Relaxed structures from a DFT study of SiHI2 adsorbed on Co/Si-terminated CoSi(100) precovered with 3.4 CO per nm²

They can include metastable forms and reference structures, such as a clean host or a free molecule. Learned potentials proposed many of the starting structures, and made any amorphous part.

A slab (C4Co48HI2O4Si49), relaxed in rev-vdW-DF2 with the first 48 atoms held:
108
Lattice="12.4992 0 0 -3.1248 9.3744 0 0 0 25" pbc="T T F"
Co 0 2.219 6
Co 6.25 2.219 6
Co 3.125 5.344 6
Co 9.374 5.344 6
Co 0 8.469 6
Co 6.25 8.469 6
Si 0.983 0 6.055
Si 7.232 0 6.055
Si 4.107 3.125 6.055
Si 10.357 3.125 6.055
Si 0.983 6.25 6.055
Si 7.232 6.25 6.055
Si 4.687 0.58 6.874
Si 10.937 0.58 6.874
Co 2.468 1.562 6.929
Co 8.718 1.562 6.929
Si 1.562 3.704 6.874
Si 7.812 3.704 6.874
Co -0.657 4.687 6.929
Co 5.593 4.687 6.929
Si -1.562 6.829 6.874
Si 4.687 6.829 6.874
Co 2.468 7.812 6.929
Co 8.718 7.812 6.929
Co 4.687 2.468 8.21
Co 10.937 2.468 8.21
Co 1.562 5.593 8.21
Co 7.812 5.593 8.21
Co -1.562 8.718 8.21
Co 4.687 8.718 8.21
Si 0.58 1.562 8.264
Si 6.829 1.562 8.264
Si 3.704 4.687 8.264
Si 9.954 4.687 8.264
Si 0.58 7.812 8.264
Si 6.829 7.812 8.264
Co 5.344 0 9.139
Co 11.594 0 9.139
Si 3.125 0.983 9.084
Si 9.374 0.983 9.084
Co 2.219 3.125 9.139
Co 8.469 3.125 9.139
Si 0 4.107 9.084
Si 6.25 4.107 9.084
Co -0.906 6.25 9.139
Co 5.344 6.25 9.139
Si 3.125 7.232 9.084
Si 9.374 7.232 9.084
Co 0.014 2.219 10.419
Co 6.257 2.22 10.42
Co 3.139 5.339 10.418
Co 9.378 5.344 10.412
Co 0.025 8.484 10.411
Co 6.27 8.477 10.422
Si 0.996 0.005 10.485
Si 7.241 0.006 10.489
Si 4.104 3.116 10.52
Si 10.356 3.136 10.48
Si 0.988 6.257 10.479
Si 7.233 6.256 10.498
Si 4.714 0.56 11.307
Si 10.949 0.562 11.314
Si 1.569 3.697 11.294
Si 7.819 3.69 11.296
Co -0.675 4.708 11.326
Si -1.562 6.816 11.285
Si 4.713 6.808 11.289
Co 2.474 7.806 11.327
Co 8.715 7.812 11.336
Co 2.482 1.548 11.403
Co 8.706 1.564 11.354
Co 5.581 4.684 11.355
Co 4.708 2.401 12.643
Co 10.955 2.474 12.575
Co 1.598 5.589 12.581
Co 7.845 5.559 12.604
Co -1.504 8.665 12.562
Co 4.749 8.678 12.585
Si 0.572 1.519 12.763
Si 6.853 1.48 12.882
Si 3.71 4.596 12.907
Si 9.959 4.634 12.87
Si 0.603 7.736 12.854
Si 6.871 7.754 12.907
Si 0.031 4.042 13.424
Si 6.308 3.983 13.439
Si 3.225 7.096 13.403
Si 9.44 7.161 13.44
Si 9.477 0.885 13.451
Co 2.111 3.085 13.541
Co 2.307 9.185 13.548
Co 8.496 9.288 13.535
Si 3.253 0.769 13.565
Co 8.485 2.987 13.566
Co -0.903 6.135 13.564
Co 5.369 6.106 13.567
H 2.271 3.546 14.991
Si 2.114 1.751 15.332
C 8.595 3.138 15.31
C -0.747 6.29 15.303
C 5.493 6.267 15.307
C 2.47 9.245 15.291
I -0.141 0.506 15.942
O -0.628 6.41 16.447
O 2.615 9.276 16.436
O 8.677 3.258 16.456
O 5.579 6.389 16.453
I 3.076 2.196 17.56

A slab (C4Co48HI2O4Si49), relaxed in rev-vdW-DF2 with the first 48 atoms held:
108
Lattice="12.4992 0 0 -3.1248 9.3744 0 0 0 25" pbc="T T F"
Co 0 2.219 6
Co 6.25 2.219 6
Co 3.125 5.344 6
Co 9.374 5.344 6
Co 0 8.469 6
Co 6.25 8.469 6
Si 0.983 0 6.055
Si 7.232 0 6.055
Si 4.107 3.125 6.055
Si 10.357 3.125 6.055
Si 0.983 6.25 6.055
Si 7.232 6.25 6.055
Si 4.687 0.58 6.874
Si 10.937 0.58 6.874
Co 2.468 1.562 6.929
Co 8.718 1.562 6.929
Si 1.562 3.704 6.874
Si 7.812 3.704 6.874
Co -0.657 4.687 6.929
Co 5.593 4.687 6.929
Si -1.562 6.829 6.874
Si 4.687 6.829 6.874
Co 2.468 7.812 6.929
Co 8.718 7.812 6.929
Co 4.687 2.468 8.21
Co 10.937 2.468 8.21
Co 1.562 5.593 8.21
Co 7.812 5.593 8.21
Co -1.562 8.718 8.21
Co 4.687 8.718 8.21
Si 0.58 1.562 8.264
Si 6.829 1.562 8.264
Si 3.704 4.687 8.264
Si 9.954 4.687 8.264
Si 0.58 7.812 8.264
Si 6.829 7.812 8.264
Co 5.344 0 9.139
Co 11.594 0 9.139
Si 3.125 0.983 9.084
Si 9.374 0.983 9.084
Co 2.219 3.125 9.139
Co 8.469 3.125 9.139
Si 0 4.107 9.084
Si 6.25 4.107 9.084
Co -0.906 6.25 9.139
Co 5.344 6.25 9.139
Si 3.125 7.232 9.084
Si 9.374 7.232 9.084
Co 0.017 2.227 10.425
Co 6.269 2.215 10.411
Co 3.137 5.344 10.418
Co 9.383 5.349 10.428
Co 0.008 8.47 10.416
Co 6.262 8.47 10.419
Si 0.984 0.009 10.497
Si 4.116 3.117 10.472
Si 10.363 3.132 10.496
Si 0.984 6.26 10.487
Si 7.234 6.254 10.502
Si 4.113 9.373 10.495
Si 4.696 0.566 11.294
Si 10.955 0.563 11.296
Co 2.471 1.562 11.338
Co 8.713 1.56 11.343
Si 1.573 3.687 11.317
Si 7.826 3.686 11.304
Co 5.611 4.662 11.313
Si -1.55 6.818 11.297
Si 4.708 6.808 11.296
Co 2.461 7.825 11.338
Co -0.664 4.69 11.36
Co 8.701 7.814 11.36
Co 4.746 2.442 12.575
Co 10.99 2.433 12.597
Co 1.595 5.597 12.588
Co 7.838 5.559 12.626
Co -1.526 8.692 12.602
Co 4.733 8.682 12.612
Si 3.709 4.619 12.76
Si 0.618 1.512 12.901
Si 6.85 1.497 12.876
Si 9.972 4.61 12.88
Si 6.832 7.705 12.944
Si 0.589 7.76 12.873
Si 3.194 0.913 13.445
Si 9.459 0.867 13.416
Si 3.189 7.139 13.428
Si 9.446 7.127 13.436
Co 2.252 3.038 13.539
Si 0.105 4.014 13.462
Si 6.32 4.008 13.462
Co 5.283 6.07 13.522
Co 8.506 2.971 13.569
Co -0.891 6.119 13.571
Co 8.489 9.239 13.57
Co 2.231 9.257 13.565
C 11.729 0.016 15.315
C 5.488 0.056 15.308
C 8.748 3.027 15.309
C -0.758 6.276 15.316
Si 4.648 5.779 15.619
I 2.984 3.651 15.962
H 3.687 6.704 16.316
O 5.584 0.197 16.449
O 8.976 3.043 16.44
O 11.813 0.134 16.46
O -0.66 6.403 16.459
I 6.382 5.434 17.363

A slab (C4Co48HI2O4Si49), relaxed in rev-vdW-DF2 with the first 48 atoms held:
108
Lattice="12.4992 0 0 -3.1248 9.3744 0 0 0 25" pbc="T T F"
Co 0 2.219 6
Co 6.25 2.219 6
Co 3.125 5.344 6
Co 9.374 5.344 6
Co 0 8.469 6
Co 6.25 8.469 6
Si 0.983 0 6.055
Si 7.232 0 6.055
Si 4.107 3.125 6.055
Si 10.357 3.125 6.055
Si 0.983 6.25 6.055
Si 7.232 6.25 6.055
Si 4.687 0.58 6.874
Si 10.937 0.58 6.874
Co 2.468 1.562 6.929
Co 8.718 1.562 6.929
Si 1.562 3.704 6.874
Si 7.812 3.704 6.874
Co -0.657 4.687 6.929
Co 5.593 4.687 6.929
Si -1.562 6.829 6.874
Si 4.687 6.829 6.874
Co 2.468 7.812 6.929
Co 8.718 7.812 6.929
Co 4.687 2.468 8.21
Co 10.937 2.468 8.21
Co 1.562 5.593 8.21
Co 7.812 5.593 8.21
Co -1.562 8.718 8.21
Co 4.687 8.718 8.21
Si 0.58 1.562 8.264
Si 6.829 1.562 8.264
Si 3.704 4.687 8.264
Si 9.954 4.687 8.264
Si 0.58 7.812 8.264
Si 6.829 7.812 8.264
Co 5.344 0 9.139
Co 11.594 0 9.139
Si 3.125 0.983 9.084
Si 9.374 0.983 9.084
Co 2.219 3.125 9.139
Co 8.469 3.125 9.139
Si 0 4.107 9.084
Si 6.25 4.107 9.084
Co -0.906 6.25 9.139
Co 5.344 6.25 9.139
Si 3.125 7.232 9.084
Si 9.374 7.232 9.084
Co 0.017 2.224 10.428
Co 6.258 2.219 10.416
Co 3.136 5.332 10.425
Co 9.381 5.343 10.412
Co 0.029 8.479 10.411
Co 6.268 8.476 10.42
Si 0.996 0.012 10.486
Si 7.24 0.007 10.486
Si 4.108 3.117 10.513
Si 10.356 3.137 10.479
Si 0.988 6.255 10.479
Si 7.235 6.255 10.492
Si 4.716 0.565 11.301
Si 10.95 0.563 11.31
Co 8.703 1.567 11.349
Si 1.567 3.69 11.319
Si 7.819 3.691 11.294
Co -0.672 4.707 11.333
Co 5.591 4.685 11.346
Si -1.558 6.82 11.282
Si 4.71 6.81 11.285
Co 2.471 7.808 11.326
Co 8.715 7.811 11.326
Co 2.474 1.57 11.404
Co 4.715 2.414 12.637
Co 10.948 2.474 12.574
Co 1.587 5.573 12.584
Co 7.846 5.563 12.6
Co -1.509 8.674 12.562
Co 4.74 8.68 12.581
Si 0.572 1.541 12.783
Si 6.853 1.482 12.877
Si 3.715 4.592 12.86
Si 9.957 4.636 12.864
Si 0.605 7.734 12.852
Si 6.862 7.758 12.883
Si 9.465 0.884 13.442
Si 0.006 4.037 13.446
Si 6.309 3.993 13.44
Si 3.221 7.099 13.408
Si 9.432 7.162 13.425
Si 3.235 0.791 13.504
Co 2.295 9.192 13.546
Co 8.482 9.289 13.516
Co 8.483 2.992 13.564
Co -0.905 6.142 13.561
Co 5.369 6.115 13.556
Co 2.107 3.103 13.683
C 8.607 3.146 15.306
C 5.552 6.331 15.287
C -0.802 6.371 15.295
C 2.392 9.307 15.29
Si 2.061 1.556 15.396
I 12.294 0.424 15.964
I 2.346 4.205 16.062
O 5.593 0.022 16.44
O 5.7 6.512 16.419
O -0.739 6.563 16.433
O 8.702 3.268 16.451
H 2.789 1.219 16.657

A slab (C4Co48HI2O4Si49), relaxed in rev-vdW-DF2 with the first 48 atoms held:
108
Lattice="12.4992 0 0 -3.1248 9.3744 0 0 0 25" pbc="T T F"
Co 0 2.219 6
Co 6.25 2.219 6
Co 3.125 5.344 6
Co 9.374 5.344 6
Co 0 8.469 6
Co 6.25 8.469 6
Si 0.983 0 6.055
Si 7.232 0 6.055
Si 4.107 3.125 6.055
Si 10.357 3.125 6.055
Si 0.983 6.25 6.055
Si 7.232 6.25 6.055
Si 4.687 0.58 6.874
Si 10.937 0.58 6.874
Co 2.468 1.562 6.929
Co 8.718 1.562 6.929
Si 1.562 3.704 6.874
Si 7.812 3.704 6.874
Co -0.657 4.687 6.929
Co 5.593 4.687 6.929
Si -1.562 6.829 6.874
Si 4.687 6.829 6.874
Co 2.468 7.812 6.929
Co 8.718 7.812 6.929
Co 4.687 2.468 8.21
Co 10.937 2.468 8.21
Co 1.562 5.593 8.21
Co 7.812 5.593 8.21
Co -1.562 8.718 8.21
Co 4.687 8.718 8.21
Si 0.58 1.562 8.264
Si 6.829 1.562 8.264
Si 3.704 4.687 8.264
Si 9.954 4.687 8.264
Si 0.58 7.812 8.264
Si 6.829 7.812 8.264
Co 5.344 0 9.139
Co 11.594 0 9.139
Si 3.125 0.983 9.084
Si 9.374 0.983 9.084
Co 2.219 3.125 9.139
Co 8.469 3.125 9.139
Si 0 4.107 9.084
Si 6.25 4.107 9.084
Co -0.906 6.25 9.139
Co 5.344 6.25 9.139
Si 3.125 7.232 9.084
Si 9.374 7.232 9.084
Co 0.014 2.211 10.415
Co 6.255 2.22 10.427
Co 9.39 5.347 10.425
Co 3.145 5.352 10.416
Co 0.006 8.467 10.426
Co 6.263 8.473 10.422
Si 7.232 0.009 10.494
Si 4.11 3.125 10.497
Si 10.361 3.122 10.485
Si 0.989 6.261 10.477
Si 7.24 6.259 10.491
Si -2.139 9.371 10.502
Si 4.684 0.567 11.313
Si 10.957 0.559 11.298
Co 2.466 1.559 11.335
Co 8.707 1.568 11.349
Si 1.582 3.694 11.272
Si 7.821 3.691 11.293
Co -0.646 4.668 11.31
Co 5.583 4.691 11.346
Si -1.537 6.801 11.326
Si 4.705 6.82 11.294
Co 2.46 7.822 11.347
Co 8.723 7.807 11.361
Co 4.712 2.439 12.628
Co 10.971 2.433 12.595
Co 1.608 5.585 12.566
Co 7.851 5.561 12.595
Co -1.517 8.704 12.627
Co 4.727 8.689 12.604
Si 9.962 4.619 12.835
Si 0.604 1.484 12.899
Si 6.836 1.483 12.878
Si 3.725 4.625 12.874
Si 0.579 7.745 12.869
Si 6.851 7.739 12.864
Si 9.443 0.879 13.431
Si 0.083 3.972 13.379
Si 6.322 4.007 13.432
Si 3.198 7.125 13.433
Si 3.162 0.933 13.485
Co 2.196 3.059 13.493
Co -0.889 6.072 13.511
Si 9.486 7.118 13.468
Co 8.481 2.989 13.567
Co 5.371 6.121 13.567
Co 2.227 9.228 13.579
Co 8.475 9.232 13.573
C 8.622 3.161 15.31
C 5.535 6.313 15.304
C 2.299 9.34 15.33
C 8.518 9.297 15.328
Si 2.09 3.904 15.521
H 2.958 5.043 15.973
I -0.207 5.482 15.978
O 5.668 6.466 16.441
O 5.481 0.05 16.481
O 8.72 3.294 16.453
O 8.52 9.332 16.482
I 1.972 2.394 17.479

A slab (C4Co48O4Si48), relaxed in rev-vdW-DF2 with the first 48 atoms held:
104
Lattice="12.4992 0 0 -3.1248 9.3744 0 0 0 25" pbc="T T F"
Co 0 2.219 6
Co 6.25 2.219 6
Co 3.125 5.344 6
Co 9.374 5.344 6
Co 0 8.469 6
Co 6.25 8.469 6
Si 0.983 0 6.055
Si 7.232 0 6.055
Si 4.107 3.125 6.055
Si 10.357 3.125 6.055
Si 0.983 6.25 6.055
Si 7.232 6.25 6.055
Si 4.687 0.58 6.874
Si 10.937 0.58 6.874
Co 2.468 1.562 6.929
Co 8.718 1.562 6.929
Si 1.562 3.704 6.874
Si 7.812 3.704 6.874
Co -0.657 4.687 6.929
Co 5.593 4.687 6.929
Si -1.562 6.829 6.874
Si 4.687 6.829 6.874
Co 2.468 7.812 6.929
Co 8.718 7.812 6.929
Co 4.687 2.468 8.21
Co 10.937 2.468 8.21
Co 1.562 5.593 8.21
Co 7.812 5.593 8.21
Co -1.562 8.718 8.21
Co 4.687 8.718 8.21
Si 0.58 1.562 8.264
Si 6.829 1.562 8.264
Si 3.704 4.687 8.264
Si 9.954 4.687 8.264
Si 0.58 7.812 8.264
Si 6.829 7.812 8.264
Co 5.344 0 9.139
Co 11.594 0 9.139
Si 3.125 0.983 9.084
Si 9.374 0.983 9.084
Co 2.219 3.125 9.139
Co 8.469 3.125 9.139
Si 0 4.107 9.084
Si 6.25 4.107 9.084
Co -0.906 6.25 9.139
Co 5.344 6.25 9.139
Si 3.125 7.232 9.084
Si 9.374 7.232 9.084
Co 0.014 2.225 10.429
Co 6.26 2.227 10.425
Co 3.135 5.346 10.424
Co 9.389 5.335 10.414
Co 0.011 8.461 10.418
Co 6.267 8.478 10.426
Si 7.237 0.013 10.491
Si 4.111 3.126 10.497
Si 10.361 3.131 10.498
Si 0.984 6.253 10.498
Si 7.236 6.252 10.483
Si -2.14 9.368 10.488
Si 4.699 0.569 11.302
Si 10.949 0.563 11.305
Co 2.485 1.528 11.301
Si 1.576 3.687 11.302
Si 7.83 3.695 11.295
Co 5.587 4.696 11.347
Si -1.553 6.817 11.302
Si 4.703 6.822 11.291
Co 2.46 7.818 11.34
Co 8.734 7.783 11.294
Co 8.711 1.567 11.358
Co -0.654 4.692 11.355
Co 4.733 2.451 12.622
Co 10.976 2.467 12.606
Co 1.617 5.591 12.616
Co 7.861 5.581 12.592
Co -1.52 8.707 12.611
Co 4.726 8.695 12.59
Si 0.604 1.524 12.856
Si 6.853 1.489 12.873
Si 3.734 4.631 12.876
Si 9.972 4.635 12.872
Si 0.593 7.758 12.873
Si 6.857 7.768 12.856
Si 3.189 0.919 13.432
Co 2.212 3.046 13.413
Si 6.33 4.02 13.43
Si 3.212 7.141 13.426
Si 9.431 7.179 13.434
Co 8.454 9.302 13.422
Si 9.474 0.894 13.47
Si 0.105 4.019 13.467
Co 8.476 3.013 13.562
Co -0.894 6.127 13.558
Co 5.377 6.131 13.559
Co 2.245 9.233 13.566
C 8.589 3.145 15.31
C -0.825 6.237 15.309
C 5.489 6.281 15.303
C 2.317 9.371 15.314
O 5.57 6.399 16.448
O 5.499 0.106 16.462
O 8.669 3.258 16.456
O -0.774 6.33 16.459
